Simulation summary

We ran r2SCAN on the (010) surface of MnAl2Se2S2 (C2) (ending in half a plane of Al over 2 Se, from the bulk band edges) and found that its valence band maximum below the vacuum level is 7.5 eV.
When the (11$\bar{2}$0) surface of LaInO$_{3}$ (lanthanum indium oxide) (P6$_{3}$cm, hexagonal) (InO$_{2}$-terminated, with La$_{2}$O$_{2}$ beneath, from the bulk band edges) is calculated with HSE06, the valence band maximum below the vacuum level is 6.5 eV.
When the (010) surface of MgHg2Te3 (Cc) (ending in MgHgTe2 over Hg2Te2, from the bulk band edges) is calculated with HSE06, the valence band maximum below the vacuum level is 5.5 eV.
When the (101) surface of La$_{2}$IrO$_{5}$ (lanthanum iridium oxide) (I4/m, tetragonal) (O-terminated, with O and La beneath, from the bulk band edges) is calculated with r2SCAN, the valence band maximum below the vacuum level is 4.8 eV.
When the AlInCu$_{2}$Se$_{3}$S (01$\bar{1}$) surface (P1, triclinic) (Cu-terminated, with S beneath, from the bulk band edges) is calculated with HSE06, the valence band maximum below the vacuum level is 6.0 eV.
When the (001) surface of BaSi(PO4)2 (C2/m) (ending in half a plane of Ba over O, from the bulk band edges) is calculated with HSE06, the valence band maximum below the vacuum level is 4.7 eV.
When the Y$_{2}$CaTe$_{2}$Se$_{2}$ (111) surface (P2/m, monoclinic) (Se-terminated, with CaY$_{2}$Te$_{2}$ beneath, from the bulk band edges) is calculated with r²SCAN+rVV10, the valence band maximum below the vacuum level is 5.2 eV.
We ran HSE06 on the C$_{18}$H$_{6}$Ca$_{3}$O$_{12}$ (01$\bar{1}$5) surface (R$\bar{3}$, rhombohedral) (terminated by O (out of CO$_{3}$), with CO$_{2}$ (out of CO$_{3}$), H and HC$_{3}$O beneath, from the bulk band edges) and found that its valence band maximum below the vacuum level is 7.8 eV.
We ran r2SCAN on the GaCu$_{2}$BSe$_{4}$ (102) surface (I$\bar{4}$, tetragonal) (Se-terminated, with Cu$_{2}$GaBSe$_{2}$ beneath, from the bulk band edges) and found that its valence band maximum below the vacuum level is 5.1 eV.
We ran HSE06 on the B-type Gd$_{2}$Si$_{2}$O$_{7}$ (01$\bar{1}$) surface (terminated by 3 O, with O beneath, from the bulk band edges) and found that its valence band maximum below the vacuum level is 8.3 eV.
When the (010) surface of BiMg2VO6 (Cmcm) (ending in 2 O over V, from the bulk band edges) is calculated with HSE06, the valence band maximum below the vacuum level is 9.3 eV.
We ran HSE06 on the (100) surface of Sr$_{2}$SnS$_{5}$ (strontium tin sulfide) (P2$_{1}$2$_{1}$2, orthorhombic) (terminated by half a layer of Sr$_{2}$S$_{2}$, with S beneath, from the bulk band edges) and found that its valence band maximum below the vacuum level is 5.0 eV.
We ran r2SCAN on the tetragonal spinel NbZnLiO$_{4}$ (110) surface (P4$_{3}$22, tetragonal) (terminated by half a layer of Zn, with Li$_{2}$O$_{2}$ beneath, from the bulk band edges) and found that its valence band maximum below the vacuum level is 6.8 eV.
When the Ba$_{2}$P$_{2}$S$_{6}$ (010) surface (P2$_{1}$/c, monoclinic) (terminated by half a layer of S, with half a layer of S and P beneath, from the bulk band edges) is calculated with HSE06, the valence band maximum below the vacuum level is 6.8 eV.
We ran r²SCAN+rVV10 on the In$_{2}$TeS$_{4}$ (110) surface (I4/m, tetragonal) (terminated by half a layer of Te, with S beneath, from the bulk band edges) and found that its valence band maximum below the vacuum level is 5.7 eV.
When the scheelite-type ScLiF$_{4}$ (001) surface (terminated by 2 F, with LiSc beneath, from the bulk band edges) is calculated with r2SCAN, the valence band maximum below the vacuum level is 10.0 eV.